We ran HSE06 hybrid DFT on SnPbSe2 in P4/nmm (remark: doubtful: the k-points may have missed a band edge, or a crossing of bands) and found that its calculated largest gap near EF is 0.284 eV and its calculated gap between the highest occupied and lowest unoccupied levels is 0.284 eV.
When a neutral Se interstitial (Se_{i}) in Mg5CaSe6 in C2/m (36-atom cell, from the pure elements) is calculated with BEEF-vdW (remark: doubtful: it includes the strain energy of another functional's geometry), the formation energy E_f is 2.25 eV.
We ran r2SCAN meta-GGA on Sb substituting for Pt in TiPtSe3Te in P3m1 (1 in 4) and found that its near-Fermi-level density of states (DOS, window half-width ≈ 0.4 eV) is 0.441 states/eV per atom.
We ran PET-OMAD-S (machine-learned potential) on ZnPt2SrGe in I-4m2 and found that its cell volume per atom is 19.5 Å^3/atom.
We ran DFT-LDA on Ag3Cu3Sc4 in Amm2 and found that its near-Fermi-level density of states (DOS, window half-width ≈ 0.4 eV) is 0.664 states/eV per atom and its ΔH_mix relative to Sc2Ag3 (I4/mmm) and Sc2Cu3 (I4/mmm) is 24.56 meV/atom.
When the perovskite zinc metagermanate (1 0 0) surface in Pnma (7.6 Å film) is calculated with vdW-DF-C09 (remark: doubtful: it includes the strain energy of another functional's geometry), the surface formation energy is 1.65 J m⁻².
When a two-dimensional structure of ordered In0.875Ga0.125Se in R3m (1 layer) is calculated with HISS, the calculated minimum direct energy gap is 2.720 eV.
When the Ni4Co (1 1 0) surface in I4/m (11.6 Å film) is calculated with PBEsol+DMFT, the largest persistent d-electron local moment in the paramagnet is 1.349 Bohr magnetons, the largest instantaneous d-electron local moment is 1.771 Bohr magnetons and the quasiparticle mass enhancement 1/Z is 2.969.
We ran HSE06 hybrid DFT on a (001) slab of InAu3 (about 10 Å thick) (remark: doubtful) and found that its near-Fermi-level density of states (DOS, window half-width ≈ 0.2 eV) is 0.317 states/eV per atom.
We ran MVS on a neutral vacancy on the Bi sublattice (VBi) in BiSrLi in Pnma (24-atom cell) and found that its net μ_spin per cell is 1.002 Bohr magnetons and its largest atomic spin magnetic moment is 0.028 Bohr magnetons.
When the MnK2H6 (1 1 0) surface in Fm-3m (5.7 Å film) is calculated with r2SCAN meta-GGA, the largest atomic spin magnetic moment is 2.557 Bohr magnetons.
We ran r2SCAN meta-GGA on a neutral vacancy on the Zn sublattice (VZn) (7-fold site) in ordered SrMg0.25Zn0.75 in Pmm2 (32-atom cell) and found that its maximum change in position of a host atom is 0.280 Å.
We ran rev-vdW-DF2 on ordered NbVS2.5Te1.5 in Pm and found that its optical reflectance for 589 nm light is 39.19 %, its 589 nm refractive index is 3.731, its imaginary part of the refractive index at 589 nm is 1.469, its 193 nm refractive index is 1.411 and its imaginary part of the refractive index at 193 nm is 1.752.
When Zr replacing Y (ZrY) (site 1 of 2) in Sc4Y3N7 in R-3m (1 in 9) is calculated with DFT-LDA (remark: doubtful: it includes the strain energy of another functional's geometry), the substitution energy E_sub is -1.12 eV.
We ran r2SCAN+D3(BJ) on Sc replacing Y (ScY) in SnPd5Y in P4/mmm (12.5% Sc) and found that its near-Fermi-level density of states (DOS, window half-width ≈ 0.4 eV) is 0.200 states/eV per atom.
We ran r2SCAN+SOC on the (11-20) surface of La2Pt2SbP in P3m1 (8.8 Å film) and found that its valence band maximum below the vacuum level is 3.87 eV.
We ran HISS+SOC on AgLa2P2O in C2/m and found that its calculated minimum direct energy gap is 0.853 eV and its hole effective mass mh* harmonically averaged over directions is 0.592 m₀.
When the AgNaN2O4 (1 0 0) surface in Fdd2 (9.6 Å film) is calculated with HSE06 hybrid DFT, the valence band maximum below the vacuum level is 6.57 eV.
We ran rVV10 on Pt2ZrS2Se4 in Cm and found that its CBM effective mass is 0.36 m₀.
We ran r2SCAN+SOC on Cd replacing Hg (CdHg) in SnHgCu2STe3 in Cm (1 in 4) and found that its near-Fermi-level density of states (DOS, window half-width ≈ 0.4 eV) is 0.103 states/eV per atom.
We ran optB88-vdW on the LaMg8 (1 1 0) surface in I4/mmm (6.8 Å film) (remark: doubtful: it includes the strain energy of another functional's geometry) and found that its surface formation energy is 0.66 J m⁻².
When P replacing N (P_{N}) (site 2 of 6) in V2Nb5CN6 in P3m1 (5.56% P) is calculated with DFT (PBEsol), the near-Fermi-level density of states (DOS, window half-width ≈ 0.4 eV) is 0.325 states/eV per atom.
When In2AgSbTe2 in Cmc21 is calculated with PET-MAD-S 1.6+D3(BJ) (machine-learned potential), the ΔEf is -0.21 eV/atom.
We ran r2SCAN+D3(BJ) on S replacing Se (SSe) (site 4 of 8) in Mo2TiWSe8 in Cm (1 in 16) and found that its length of lattice vector a is 26.32 Å, its unit-cell parameter b is 3.323 Å, its c is 5.793 Å, its ⟨dNN⟩ (dopant site, 3-fold coordination) is 2.390 Å and its relative change in volume per atom is -0.730 %.